Compound & Case & Method & Remark & Ni 2p3/2 core-level binding energy relative to E$_F$ (calibrated against one experimental peak) [eV] \\
\hline
clean (010)-oriented NiSi surface (Pnma convention, b shorter than a and c) & surface Ni atom (bonded to 3 Si, and to N of the adsorbate; 0.2 Å above the adsorbate-free surface's top heavy atom) beside reacted NF3 (split into N (on Ni and Si) and 3 × F (on Si)), coverage 0.89 per nm² & r2SCAN ΔSCF on r2SCAN+rVV10 geometries & its lab check passed, but had no case like this; the thin slab distorts; the surface is metastable, as it has a lower form; its calibration, in a metal, may not carry over; other products may be lower & 852.59 \\